Simulation summary

formula & symmetry & case & method & remark & result \\
\hline
the aqueous cleavage of the Si-Si bond of Si(SiH3)F2-SiH3 (a cluster model of silicon) by H2F3⁻ & - & 3 further explicit waters, etchant at 1 mol/L, associative path & ωB97M-V/SMD//B3LYP-D4 & this method missed its lab check; no saddle was found, so a constrained structure stands in for it & ΔEel(separated reactants → TS1, Si–F formation + H transfer) -29.1 kJ mol⁻¹; relative electronic energy of TS2 (Si–Si scission, separated reactants = 0) 6.7 kJ mol⁻¹ \\
N on O's site in amorphous Ga-Zn oxide (Ga:Zn = 1:2) & - & at an O site originally bonded to Ga at 1.86 Å, Ga at 1.87 Å, Zn at 2.00 Å & hybrid DFT (HSE06) & a learned potential made the glass; not checked against measurements, and a related check on crystals missed; a single hole may be bound too weakly; one site in one model & effective U parameter (correlation energy) -0.13 eV \\
amorphous In-Ga-O with In:Ga = 3:1 & - & O atom (bonded to 2 In and 1 Ga at 1.82 to 2.18 Å), non-defective cell, melt-quench realization 1 & r2SCAN with semicore states & such values missed their lab check; a learned potential made the glass & ¹⁷O quadrupolar coupling constant C_Q 4.46 MHz \\
bare Ir(111) & - & N atom (in H3N2; bonded to H and N, and to 2 Ir of the surface) of the adsorbed product of the step N2H4 → NHNH2* + H* (N2H4 dissociates at a bond to H), coverage 0.98 per nm² & r2SCAN+rVV10 & the product may have lower forms & r(N-H) 1.02 Å; r(N-N) 1.44 Å; N(adsorbate)-Ir(surface) bond distance 2.10 Å; height h above the top non-H atom of the adsorbate-free slab 1.7 Å \\
RuO4(ads) → RuO3(ads) + O(ads) on Ru(0001) at a H precoverage of 11.8 nm⁻² & - & cell cross-section 1.02 nm^2 & optB88-vdW//rev-vdW-DF2 & the same calculation in rev-vdW-DF2 missed its lab check on clean surfaces' barriers; the clean surface's value is doubtful & transition-state energy relative to that on the clean surface, both referenced to the gas phase 1.34 eV \\
fragmentation CH2NH2(a) → CH2(a) + NH2(a) on (10-11)-oriented ε-TaN with nitrogen termination & - & - & rev-vdW-DF2 & not checked against measurements & reaction energy with each species adsorbed separately -1.32 eV \\
bond-breaking step that turns adsorbed Ti(NH3)Cl3 into adsorbed Ti(NH2)Cl3 plus hydrogen adatom on N/Ti-terminated TiN(100) & - & - & RPBE//rev-vdW-DF2 & - & activation energy (Ea) relative to the adsorbed reactant state 0.61 eV \\
InGaZnO4 with an amorphous structure & - & O atom (bonded to 2 In and 2 Zn; 3.41 Å from the defect) at interstitial H (charge -1; as a hydroxyl; nearest metals Zn at 2.3 Å, Ga at 2.4 Å, Zn at 2.6 Å, Ga at 2.7 Å and Zn at 2.7 Å) & LAK on r2SCAN geometries & such values missed their lab check; a learned potential made the glass; the structure isn't a minimum in HSE06; it may ionize in a larger cell; metals trap two of the electrons, and in HSE06 such forms are almost never as stable as charge +1; includes a lasting rearrangement of the glass & ¹⁷O quadrupolar coupling constant C_Q 1.67 MHz \\
Bi_6 on H-terminated Si(100)-(2×1), one H per dimer atom & - & lowest-energy isomer identified, without surface reaction & rev-vdW-DF2 & the same calculation in r2SCAN+rVV10 missed its lab check & per-atom atomization energy of the supported cluster, to free atoms and the bare surface 2.36 eV; energy to split into supported clusters of 4 and 2 atoms 1.46 eV \\
amorphous In-Zn-O with In:Zn = 1:1 & - & O atom (bonded to 3 In and 1 Zn; 3.67 Å from the defect) at an O vacancy holding one H (charge -1; as H on metal; the missing O was bonded to 1 In and 3 Zn; nearest metals Zn at 1.8 Å, Zn at 2.1 Å, In at 2.2 Å, Zn at 2.4 Å and Zn at 3.3 Å) & DFT (r2SCAN) & not checked against measurements; a learned potential made the glass; it may ionize in a larger cell; metals trap two of the electrons, and in HSE06 such forms are almost never as stable as charge +1; without the cell's charged background, about 0.2 eV higher per unit of positive charge; with the core hole its sign may differ & initial-state O 1s core-level binding energy shift relative to the O average in the defect-free film -0.52 eV; initial-state chemical shift of the O 1s XPS binding energy from the same atom's defect-free value -0.03 eV \\
chlorinated m-HfO2(-111) with 2.3 terminal and 6.9 bridging Cl per nm² & - & etch step *HfCl3 + *O + HF(g) + H2O(g) → *HfCl3-F + *O-H + H2O(g) (HF splitting its H-F bond over HfCl3 and O, with H2O as the proton's relay), 1.31 nm^2 surface supercell & RPBE//r2SCAN+rVV10 & not checked against measurements; a barrierless path may exist; a higher saddle may lie on the way; a lower path may exist; includes the strain of a crowded layer; the products lie above the transition state; the saddle covers only a later part of the step & energy barrier from the start of the reaction path 1.27 eV; ΔETS (relative to the separated reactants) 1.29 eV \\
GaN & - & fluorine-on-nitrogen substitution, M_tot = 1 μ_B at q = +1, M_tot = 0 μ_B at q = 0 & HISS & one charge is never the lowest (negative U); such values missed their lab check & energy released on relaxing charge state +1 from the equilibrium geometry of charge state 0 to its own 1.40 eV; Huang–Rhys factor on the q = +1 potential energy surface, starting from the q = 0 structure 69; 1D effective phonon energy ħΩ, charge +1, +1/0 CCD 19 meV; energy released on relaxing charge state 0 from the equilibrium geometry of charge state +1 to its own 1.10 eV; Huang–Rhys factor on the q = 0 potential energy surface, starting from the q = +1 structure 41; 1D effective phonon energy ħΩ, charge 0, +1/0 CCD 24 meV \\
gas-phase ion-pair dissociation e⁻ + TaH2Cl → TaH2⁺ + Cl⁻ + e⁻ & - & - & r2SCAN-D4//ωB97X-D3(BJ) & not checked against measurements & thermochemical onset at 0 K 9.18 eV \\
gaseous GaCl3(PMe3) & - & name: trichloro(trimethylphosphine)gallium & ωB97M-V//ωB97X-D3(BJ) & - & Ga 4s component of the MO hosting the attached electron after geometry relaxation of the anion 40 %; Cl 3p component of the MO hosting the attached electron after geometry relaxation of the anion 36 %; Ga 4p component of the MO hosting the attached electron after geometry relaxation of the anion 16 %; residual weight of the relaxed anion's extra-electron orbital after projecting out the occupied free-atom shells 4 %; rms radius of the anion orbital holding the extra electron after geometry relaxation 2.2 Å \\
AlN & - & beryllium-on-aluminum substitution, q = -1 & DFT (r2SCAN) & - & on-site force constant of Be along the softest direction 9.3 eV/Å²; on-site force constant of Be along the intermediate principal axis 9.3 eV/Å²; largest eigenvalue of the on-site force-constant matrix of Be 9.5 eV/Å² \\
alpha-quartz SiO2 & - & gallium-on-silicon substitution paired with a nitrogen-on-oxygen substitution, charge +1, spin 1/2, about C1 symmetry, nucleus: O with 2 Si at 1.58 to 1.61 Å, 3.55 Å from the atom with the most spin & r2SCAN on HSE06 geometries & in a test radical the isotropic part was over 25% off the all-electron value & isotropic part of the ¹⁷O hyperfine tensor -2.03 MHz; electron–nuclear dipolar coupling constant T for ¹⁷O (A∥ = A_iso + 2T) -2.20 MHz \\
the first intermediate in the aqueous cleavage of the Si-N bond of Si(NH2)3-NH2 (a cluster model of silicon nitride) by water (helped by acetic acid) & - & 3 further explicit waters, etchant at 1 mol/L, associative path; at this point: adduct & B3LYP-D4/C-PCM & - & Si(central)–N(leaving) bond length 1.996 Å; internuclear separation R(Si–O) of the new bond 1.859 Å; ∠(new ligand–central atom–leaving group) 179 deg \\
gas-phase dissociation Si(allyl)F3⁺ → Si(allyl)F2 + F⁺ & - & - & ωB97M-V//ωB97X-D3(BJ) & not checked against measurements & dissociation energy (T = 0 K) 14.69 eV \\
B2 AuCd & Pm-3m & relaxed using the r2SCAN functional & LAK & the lattice has imaginary phonons at 295 K in one or more functionals & ρ₀λ figure of merit in the constant-mean-free-path approximation 9.34 ×10⁻¹⁶ Ω m² \\
cyclo[CH(SiH3)CHCHCHCH] adsorbate on the Si-terminated (112) facet of tetragonal MoSi2 & - & - & rev-vdW-DF2 & this method missed its lab check & adsorbate binding energy (negative = attractive) -1.70 eV; E_form (ref. SiH4(g), CH4(g), H2(g)) 4.29 eV \\
loss of O⁻ from IrO(OH)2 on gas-phase electron attachment to leave neutral Ir(OH)2 & - & - & r2SCAN-D4//ωB97X-D3(BJ) & not checked against measurements; includes a large, rough spin-orbit shift; a ground state's spin is unsure & thermochemical onset at 0 K 3.71 eV \\
an O vacancy in amorphous In-Ga-Zn oxide (In:Ga:Zn = 2:1:1) & - & mean over samples & r2SCAN + transition-state theory & a learned potential made the glass; not checked against measurements & log10 of the defect diffusion coefficient in cm²/s for charge state +2 at 100 °C -19.3; log10 of the defect diffusion coefficient in cm²/s for charge state +2 at 200 °C -15.5; log10 of the defect diffusion coefficient in cm²/s for charge state +2 at 300 °C -13.1; log10 of the defect diffusion coefficient in cm²/s for charge state +2 at 400 °C -11.4 \\
clean (110) facet of Mo & - & H2 adsorbed on a full inhibitor layer of hexafluoroacetylacetone (enol) (bound by Hhfac → C5HO2F6* + ½ H2; 2.6 per nm²), surface cell area 1.54 nm², p = 10 Pa & transition-state theory on r2SCAN+rVV10 & this method missed its lab check on layers' densities and losses & log10 θeq of the intact molecule at 250 °C, neglecting reactions -5.9 \\
V_N near the Si3N4/GaN interface on the polar faces of GaN & - & 6.0 Å into GaN from interface 2, N-polarity (000-1) face of GaN touching Si3N4, 4 bonds to Ga & hybrid DFT (HSE06) & one site in one model; a metastable level; this method missed its lab check & thermodynamic charge-state transition energy (+2/+1) measured from the valence band top of amorphous Si3N4 0.10 eV; CTL (+2/+1) depth below the a-Si3N4 CBM 4.34 eV \\